DFT results

* 3C-silicon carbide (F-43m), substitutional Cr impurity at the Si site (Cr_Si), q = +1, S = 1/2, n_def = 1 × 10²⁰ cm⁻³, no scattering by free electrons or holes: r2SCAN + T-matrix and Boltzmann transport (remark: this method missed its lab check on dopants that give free carriers; the defect's scattering is probably a little low; leaves out scattering by the defect's spin or reorientation; may not be converged in the phonon mesh) reduction in lattice thermal conductivity at 300 K 44 %, additional thermal resistivity at 300 K 1.6 m K/kW
* germanium, Fe interstitial defect (Fe_i), charge state 0, 2 unpaired spins, defect concentration 1e20 cm⁻³: r2SCAN + T-matrix and Boltzmann transport (remark: this method missed its lab check; leaves out scattering by the defect's spin or reorientation; sensitive to a small gap between the defect's levels) reduction in lattice thermal conductivity at 300 K 30 %, additional thermal resistivity at 300 K 7.0 m K/kW
* β-silicon nitride, substitutional Zn impurity at the Si site (Zn_Si), defect conc. 1E20/cm³, zero charge, 2 unpaired e⁻, directional avg.: HSE06 (partly with r2SCAN force constants) + T-matrix and Boltzmann transport (remark: the same calculation in r2SCAN missed its lab check; leaves out scattering by the defect's spin or reorientation; may not be converged in the phonon mesh; this method makes the pure crystal's conductivity far too high; a defect's relative effect may be much too large; the force constants are rough) reduction in lattice thermal conductivity at 300 K 68 %
* alpha-gallium(III) oxide, Si interstitial defect (Si_i), defects of charge +4 at 1×10²⁰ cm⁻³, no scattering by free electrons or holes, mean over crystal directions: HSE06 (partly with r2SCAN force constants) + T-matrix and Boltzmann transport (remark: the same calculation in r2SCAN missed its lab check on dopants that give free carriers; the defect's scattering is probably a little low) reduction in lattice thermal conductivity at 300 K 27 %, additional thermal resistivity at 300 K 26 m K/kW
* bixbyite indium(III) oxide (Ia-3), P interstitial defect (P_i), defect charge +5, concentration 1e20 cm⁻³, carrier-phonon scattering not included: PBEsol (partly with r2SCAN force constants) + T-matrix and Boltzmann transport (remark: the same calculation in r2SCAN missed its lab check on dopants that give free carriers; the defect's scattering is probably a little low; rough, as an atom is too loosely held to be harmonic) reduction in lattice thermal conductivity at 300 K 67 %, additional thermal resistivity at 300 K 160 m K/kW
* rhombohedral indium gallium zinc oxide (R3m), substitutional Mn impurity at the Ga site (Mn_Ga), ordered structure, neutral defect, 4 unpaired electrons, defect concentration 1 × 10²⁰ cm⁻³, directionally averaged: PBEsol (partly with r2SCAN force constants) + T-matrix and Boltzmann transport (remark: the same calculation in r2SCAN missed its lab check; leaves out scattering by the defect's spin or reorientation; the real, disordered material conducts heat much less well; probably a little high, from the phonon mesh) reduction in lattice thermal conductivity at 300 K 3.2 %, additional thermal resistivity at 300 K 1.4 m K/kW